{"compound": "regular Si-O bond near the SiO2/Si(001) interface", "system": "0.7 Å into the amorphous SiO2 from interface 1, total charge 0, reaction: among the atoms of Si-O + HCl, a step that breaks Cl-H and forms Si-Cl and O-H", "method": "DFT-r2SCAN", "remark": "one path at one site in one model; a more direct path may be much lower; not checked against measurements", "transition-state energy relative to the isolated neutral site and gas-phase HCl [eV]": 1.49}